DFT results

the gas-phase ion-pair formation e⁻ + Mg(OH)(OMe) → Mg(OH)⁺ + OCH3⁻ + e⁻ was studied in B2GP-PLYP-D3(BJ)//ωB97X-D3(BJ) (remark: not checked against measurements), where its thermochemical threshold energy at 0 K equals 10.01 eV.

Within PBE0-D3(BJ)//ωB97X-D3(BJ), the gas-phase ion-pair formation e⁻ + FeBr2(CO) → FeBr(CO)⁺ + Br⁻ + e⁻ (remark: not checked against measurements) is found to have a thermochemical threshold energy at 0 K of 7.85 eV.

the gas-phase dissociative ionization e⁻ + Sc(vinyl)Cl2 → Sc(vinyl)Cl + Cl⁺ + 2 e⁻ was studied in ωB97M-V//ωB97X-D3(BJ) (remark: not checked against measurements), where its thermochemical threshold energy at 0 K equals 18.22 eV.

Within r2SCAN-D4//ωB97X-D3(BJ), the gas-phase ion-pair formation e⁻ + RuBr2(CO)3 → RuBr(CO)3⁺ + Br⁻ + e⁻ (remark: not checked against measurements) is found to have a thermochemical threshold energy at 0 K of 7.26 eV.

Within ωB97M-V//ωB97X-D3(BJ), the gas-phase dissociative ionization e⁻ + Ir(iPr-amd)(CO)2 → Ir(iPr-amd)(CO)⁺ + CO + 2 e⁻ (iPr-amd: N,N'-diisopropylacetamidinato) (remark: not checked against measurements) is found to have a thermochemical threshold energy at 0 K of 9.28 eV.

the gas-phase dissociative ionization e⁻ + InMe3(OMe2) → InMe3 + Me2O⁺ + 2 e⁻ was studied in r2SCAN-D4//ωB97X-D3(BJ) (remark: not checked against measurements), where its thermochemical threshold energy at 0 K equals 10.00 eV.

Within B2GP-PLYP-D3(BJ)//ωB97X-D3(BJ), the gas-phase dissociative ionization e⁻ + VCl3(NCO) → VCl3 + NCO⁺ + 2 e⁻ (remark: not checked against measurements) is found to have a thermochemical threshold energy at 0 K of 15.34 eV.

Within B2GP-PLYP-D3(BJ)//ωB97X-D3(BJ), the gas-phase dissociative electron attachment e⁻ + RuMe2 → RuMe⁻ + CH3 (remark: not checked against measurements) is found to have a thermochemical threshold energy at 0 K of 1.70 eV.

the gas-phase dissociative ionization e⁻ + HfCp(NH2) → HfCp⁺ + NH2 + 2 e⁻ was studied in ωB97M-V//ωB97X-D3(BJ) (remark: not checked against measurements; spin-contaminated; a ground state's spin is unsure), where its thermochemical threshold energy at 0 K equals 10.49 eV.

the gas-phase dissociative electron attachment e⁻ + SbOCl3 → SbOCl2 + Cl⁻ was studied in CCSD(T)//ωB97X-D3(BJ) (remark: not checked against measurements), where its thermochemical threshold energy at 0 K equals -0.67 eV.

Within ωB97M-V//ωB97X-D3(BJ), the gas-phase dissociative ionization e⁻ + MoCl(NCMe) → Mo(NCMe) + Cl⁺ + 2 e⁻ (NCMe: acetonitrile) (remark: not checked against measurements; a ground state's spin is unsure) is found to have a thermochemical threshold energy at 0 K of 17.57 eV.

the gas-phase ion-pair dissociation e⁻ + NbF2 → NbF⁺ + F⁻ + e⁻ was studied in PBE0-D3(BJ)//ωB97X-D3(BJ) (remark: not checked against measurements), where its thermochemical threshold energy at 0 K equals 10.61 eV.